Calculated properties

Compound  Symmetry  System  Functional  Remark  Result
Ti(001) slab  Fm-3m  slab thickness = 6.1 Å  revPBE  -  electronic DOS in a window of about ±0.2 eV centered on the Fermi energy 2.355 states/eV per atom
PaC2  I4/mmm  (001) surface, 6.1 Å film  r2SCAN+SOC  -  electronic DOS in a window of about ±0.2 eV centered on the Fermi energy 1.307 states/eV per atom
NbCoTe<sub>2</sub>  P2<sub>1</sub>/c  free-standing 2D crystal, layer number N = 1  DFT (PBE)  -  electronic DOS in a window of about ±0.2 eV centered on the Fermi energy 0.804 states/eV per atom
Cs<sub>2</sub>GeCS(11-20) slab  P-6m2  slab thickness = 7.1 Å  DFT (PBE)  doubtful: the cells may differ in a second way, such as a distortion that only some of them made, so their differences needn't come from the stated change  electronic DOS in a window of about ±0.2 eV centered on the Fermi energy 0.853 states/eV per atom
InBi(001) slab  P4/nmm  slab thickness = 15.0 Å  DFT-LDA  doubtful  electronic DOS in a window of about ±0.2 eV centered on the Fermi energy 0.336 states/eV per atom
Si<sub>3</sub>GeSn<sub>2</sub>  Cm  -  DFT (PBE)  -  electronic DOS in a window of about ±0.2 eV centered on the Fermi energy 0.093 states/eV per atom
Nb<sub>4</sub>V<sub>2</sub>C<sub>3</sub>N<sub>3</sub>(100) slab  C2/m  slab thickness = 9.1 Å  DFT (PBE)  -  electronic DOS in a window of about ±0.2 eV centered on the Fermi energy 0.449 states/eV per atom
3R-TaSe<sub>2</sub>  R3m  free-standing 2D crystal, layer number N = 1  PBE+D3(BJ)  -  electronic DOS in a window of about ±0.2 eV centered on the Fermi energy 0.802 states/eV per atom
TaMoS4  Cm  sheet, 1 layer  revPBE  -  electronic DOS in a window of about ±0.2 eV centered on the Fermi energy 0.441 states/eV per atom
TiWRuCu(110) slab  P4mm  slab thickness = 6.6 Å  DFT (PBEsol)  -  electronic DOS in a window of about ±0.2 eV centered on the Fermi energy 1.027 states/eV per atom
body-centered cubic Mo(111) slab  -  slab thickness = 12.8 Å  DFT (PBEsol)  -  electronic DOS in a window of about ±0.2 eV centered on the Fermi energy 0.860 states/eV per atom
NiPS<sub>4</sub>  C2/m  free-standing 2D crystal, layer number N = 1  rVV10  -  electronic DOS in a window of about ±0.2 eV centered on the Fermi energy 0.362 states/eV per atom; largest single-site spin moment (m<sub>max</sub>) 0.626 μ_B
Ge5Si2C3  R3m  (11-20) surface, 3.5 Å film  DFT (PBE)  -  electronic DOS in a window of about ±0.2 eV centered on the Fermi energy 0.378 states/eV per atom
fcc La(001) slab  -  slab thickness = 7.7 Å  WC+SOC  -  electronic DOS in a window of about ±0.2 eV centered on the Fermi energy 1.453 states/eV per atom
MnFeAl<sub>2</sub>(110) slab  P4/mmm  slab thickness = 8.1 Å  DFT (PBEsol)  -  electronic DOS in a window of about ±0.2 eV centered on the Fermi energy 0.898 states/eV per atom; spin polarization around the Fermi energy -52.86 %; largest single-site spin moment (m<sub>max</sub>) 2.740 μ_B
hcp Pb  P6<sub>3</sub>/mmc  -  DFT (PBEsol)  -  electronic DOS in a window of about ±0.2 eV centered on the Fermi energy 0.546 states/eV per atom
half-Heusler MgPtSb(110) slab  F-43m  slab thickness = 6.7 Å  DFT (PBEsol)  -  electronic DOS in a window of about ±0.2 eV centered on the Fermi energy 0.561 states/eV per atom
L12 Fe<sub>3</sub>Pd(111) slab  Pm-3m  slab thickness = 6.5 Å  DFT (PBE)  -  electronic DOS in a window of about ±0.2 eV centered on the Fermi energy 1.311 states/eV per atom; spin polarization around the Fermi energy -77.49 %; largest single-site spin moment (m<sub>max</sub>) 2.955 μ_B
YGe<sub>3</sub>  Cmcm  -  r2SCAN+SOC  -  electronic DOS in a window of about ±0.2 eV centered on the Fermi energy 0.294 states/eV per atom
W<sub>2</sub>GeSi<sub>3</sub>(010) slab  Amm2  slab thickness = 9.2 Å  PW91  -  electronic DOS in a window of about ±0.2 eV centered on the Fermi energy 0.546 states/eV per atom
Hf<sub>2</sub>CO(10-10) slab  R-3m  slab thickness = 5.6 Å  r2SCAN meta-GGA  -  electronic DOS in a window of about ±0.2 eV centered on the Fermi energy 0.400 states/eV per atom
Nb<sub>3</sub>Au<sub>2</sub>  -  (001)-oriented slab, ~8 Å thick  DFT (PBE)  -  electronic DOS in a window of about ±0.2 eV centered on the Fermi energy 1.101 states/eV per atom
CoNiGeSi(010) slab  Pmc2<sub>1</sub>  slab thickness = 11.6 Å  revPBE  -  electronic DOS in a window of about ±0.2 eV centered on the Fermi energy 0.365 states/eV per atom
Ba<sub>2</sub>N(11-20) slab  R-3m  slab thickness = 11.8 Å  DFT (PBEsol)  -  electronic DOS in a window of about ±0.2 eV centered on the Fermi energy 0.407 states/eV per atom
WC-type MoC(11-20) slab  -  slab thickness = 8.7 Å  DFT (PBE)  -  electronic DOS in a window of about ±0.2 eV centered on the Fermi energy 0.470 states/eV per atom
Janus PtSSe  P3m1  free-standing 2D crystal, 3 monolayers  PBE+D3(BJ)  doubtful  electronic DOS in a window of about ±0.2 eV centered on the Fermi energy 0.154 states/eV per atom
Ru<sub>2</sub>CuAl<sub>6</sub>  C2/m  -  DFT (PBEsol)  -  electronic DOS in a window of about ±0.2 eV centered on the Fermi energy 0.212 states/eV per atom
Ni3Bi4  C2/m  (001) surface, 10.9 Å film  DFT (PBEsol)  -  electronic DOS in a window of about ±0.2 eV centered on the Fermi energy 0.622 states/eV per atom
PtSb<sub>2</sub>(10-10) slab  P-3m1  slab thickness = 10.4 Å  PBE+D3(BJ)-ATM+SOC  -  electronic DOS in a window of about ±0.2 eV centered on the Fermi energy 0.448 states/eV per atom
Mo<sub>3</sub>CrN<sub>4</sub>  P-6m2  -  DFT-LDA  -  electronic DOS in a window of about ±0.2 eV centered on the Fermi energy 0.513 states/eV per atom
ZrTi<sub>2</sub>O(100) slab  Cmmm  slab thickness = 11.7 Å  r2SCAN meta-GGA  -  electronic DOS in a window of about ±0.2 eV centered on the Fermi energy 0.840 states/eV per atom
FeCoB2  Pmn21  -  WC  -  electronic DOS in a window of about ±0.2 eV centered on the Fermi energy 0.582 states/eV per atom; spin polarization around the Fermi energy -66.33 %; largest single-site spin moment (m<sub>max</sub>) 1.334 μ_B